crystal  symmetry  system  functional  remark  result
Ta2Rh2In  -  (001)-oriented film, film thickness ~8 Å, plane indexed on the ordered lattice  PBEsol+DMFT  -  largest long-lived d-shell local moment in the paramagnetic state 0.064 μB; highest instantaneous on-site magnetic moment of the d electrons 1.235 μB; quasi-particle mass in units of the bare band mass 1.034
monoclinic BaLaFeBiO6  Cm, monoclinic  Bi_i^{0}, 30-atom host supercell  PBEsol+DMFT  -  largest long-lived d-shell local moment in the paramagnetic state 4.372 μB; highest instantaneous on-site magnetic moment of the d electrons 4.445 μB
tetragonal LaRhAsO  P4/nmm, tetragonal  Si_As, 1 out of 8  PBEsol+DMFT  -  largest long-lived d-shell local moment in the paramagnetic state 0.123 μB; highest instantaneous on-site magnetic moment of the d electrons 1.218 μB
orthorhombic RhIrPt2  F222, orthorhombic  -  PBEsol+DMFT  -  largest long-lived d-shell local moment in the paramagnetic state 0.153 μB; highest instantaneous on-site magnetic moment of the d electrons 1.294 μB; quasi-particle mass in units of the bare band mass 1.075
VPt12Au3  P4/mmm  -  PBEsol+DMFT  -  largest long-lived d-shell local moment in the paramagnetic state 0.587 μB; highest instantaneous on-site magnetic moment of the d electrons 1.935 μB
monoclinic Y2CrMoCSi2(010) surface  Cm, monoclinic  slab thickness = 5.6 Å  PBEsol+DMFT  -  largest long-lived d-shell local moment in the paramagnetic state 3.353 μB; highest instantaneous on-site magnetic moment of the d electrons 3.628 μB
tetragonal Ir2Ni4GaSi  P-4m2, tetragonal  In_Si, 1 out of 4  PBEsol+DMFT  -  largest long-lived d-shell local moment in the paramagnetic state 0.299 μB; highest instantaneous on-site magnetic moment of the d electrons 1.068 μB
tetragonal Hf3TiIr12  P4/mmm, tetragonal  Vac_Hf^{0} (site 1 of 2), 32-atom host supercell  PBEsol+DMFT  -  largest long-lived d-shell local moment in the paramagnetic state 0.000 μB; highest instantaneous on-site magnetic moment of the d electrons 1.560 μB
Co8Pd  I4/mmm  Fe substituting for Co (next to 10 Co and 2 Pd), 1 in 24  PBEsol+DMFT  -  largest long-lived d-shell local moment in the paramagnetic state 2.083 μB; highest instantaneous on-site magnetic moment of the d electrons 2.522 μB
MnSb2  Pa-3  (001) surface, 6.5 Å film  PBEsol+DMFT  -  largest long-lived d-shell local moment in the paramagnetic state 2.624 μB; highest instantaneous on-site magnetic moment of the d electrons 3.008 μB
Ta2MoN3  P-62m  neutral N vacancy, 36-atom cell  PBEsol+DMFT  -  largest long-lived d-shell local moment in the paramagnetic state 0.288 μB; highest instantaneous on-site magnetic moment of the d electrons 1.827 μB
TaV5Ni2  P-4m2  -  PBEsol+DMFT  -  largest long-lived d-shell local moment in the paramagnetic state 0.343 μB; highest instantaneous on-site magnetic moment of the d electrons 1.919 μB; quasi-particle mass in units of the bare band mass 1.378
TiMnO4  P21/c  neutral Ti-on-Mn antisite, 36-atom cell  PBEsol+DMFT  -  largest long-lived d-shell local moment in the paramagnetic state 2.926 μB; highest instantaneous on-site magnetic moment of the d electrons 3.133 μB
MgRuGa  I4mm  (110) surface, 6.7 Å film  PBEsol+DMFT  -  largest long-lived d-shell local moment in the paramagnetic state 0.143 μB; highest instantaneous on-site magnetic moment of the d electrons 1.431 μB; quasi-particle mass in units of the bare band mass 1.186
rhombohedral Cr4SbSe8  R-3m, rhombohedral  Cl_Se (3-fold site), 1 out of 16  PBEsol+DMFT  -  largest long-lived d-shell local moment in the paramagnetic state 3.402 μB; highest instantaneous on-site magnetic moment of the d electrons 3.612 μB
hexagonal BeLa3CrS7  P63, hexagonal  -  PBEsol+DMFT  not the ground state  largest long-lived d-shell local moment in the paramagnetic state 3.044 μB; highest instantaneous on-site magnetic moment of the d electrons 3.269 μB
CrRh3  Pm-3m  V substituting for Cr, 1 in 8  PBEsol+DMFT  -  largest long-lived d-shell local moment in the paramagnetic state 1.677 μB; highest instantaneous on-site magnetic moment of the d electrons 2.639 μB
monoclinic La4Co2Zn2Cd  P2/m, monoclinic  -  PBEsol+DMFT  -  largest long-lived d-shell local moment in the paramagnetic state 0.264 μB; highest instantaneous on-site magnetic moment of the d electrons 1.455 μB; quasi-particle mass in units of the bare band mass 1.252
L10 CoNi(110) surface  -  slab thickness = 10.3 Å  PBEsol+DMFT  -  largest long-lived d-shell local moment in the paramagnetic state 1.675 μB; highest instantaneous on-site magnetic moment of the d electrons 1.891 μB
tetragonal Hf2CrIn  P4/mmm, tetragonal  -  PBEsol+DMFT  -  largest long-lived d-shell local moment in the paramagnetic state 0.295 μB; highest instantaneous on-site magnetic moment of the d electrons 1.876 μB; quasi-particle mass in units of the bare band mass 1.194
tetragonal Ta6Mo(001) surface  I4/mmm, tetragonal  slab thickness = 11.5 Å  PBEsol+DMFT  -  largest long-lived d-shell local moment in the paramagnetic state 0.087 μB; highest instantaneous on-site magnetic moment of the d electrons 1.722 μB; quasi-particle mass in units of the bare band mass 1.020
hexagonal Zr2Fe3Si  P63/mmc, hexagonal  -  PBEsol+DMFT  -  largest long-lived d-shell local moment in the paramagnetic state 1.057 μB; highest instantaneous on-site magnetic moment of the d electrons 2.028 μB; quasi-particle mass in units of the bare band mass 2.534
Ca2LaRuO6  Pc  -  PBEsol+DMFT  not the ground state  largest long-lived d-shell local moment in the paramagnetic state 2.392 μB; highest instantaneous on-site magnetic moment of the d electrons 2.701 μB
hexagonal TiBiSe2  P-6m2, hexagonal  -  PBEsol+DMFT  -  largest long-lived d-shell local moment in the paramagnetic state 0.378 μB; highest instantaneous on-site magnetic moment of the d electrons 1.567 μB
monoclinic InMnF3  C2/m, monoclinic  -  PBEsol+DMFT  not the ground state  largest long-lived d-shell local moment in the paramagnetic state 4.917 μB; highest instantaneous on-site magnetic moment of the d electrons 4.925 μB
TlCr5Se8  P-1  -  PBEsol+DMFT  -  largest long-lived d-shell local moment in the paramagnetic state 3.205 μB; highest instantaneous on-site magnetic moment of the d electrons 3.416 μB
monoclinic W2Mo2Co(010) surface  Cm, monoclinic  slab thickness = 6.3 Å  PBEsol+DMFT  -  largest long-lived d-shell local moment in the paramagnetic state 0.733 μB; highest instantaneous on-site magnetic moment of the d electrons 1.823 μB; quasi-particle mass in units of the bare band mass 1.528
tetragonal CaRh2Ge2  I4/mmm, tetragonal  -  PBEsol+DMFT  -  largest long-lived d-shell local moment in the paramagnetic state 0.047 μB; highest instantaneous on-site magnetic moment of the d electrons 1.160 μB; quasi-particle mass in units of the bare band mass 1.057
hexagonal TaRuCo  P63/mmc, hexagonal  -  PBEsol+DMFT  -  largest long-lived d-shell local moment in the paramagnetic state 0.106 μB; highest instantaneous on-site magnetic moment of the d electrons 1.489 μB; quasi-particle mass in units of the bare band mass 1.213
hexagonal RbNiBr3(10-10) surface  P63/mmc, hexagonal  slab thickness = 12.5 Å  PBEsol+DMFT  not the ground state  largest long-lived d-shell local moment in the paramagnetic state 1.880 μB; highest instantaneous on-site magnetic moment of the d electrons 1.913 μB
tetragonal ZrNiSi  P4/nmm, tetragonal  -  PBEsol+DMFT  -  largest long-lived d-shell local moment in the paramagnetic state 0.103 μB; highest instantaneous on-site magnetic moment of the d electrons 1.000 μB
L12 VPt3  -  -  PBEsol+DMFT  -  largest long-lived d-shell local moment in the paramagnetic state 1.341 μB; highest instantaneous on-site magnetic moment of the d electrons 2.212 μB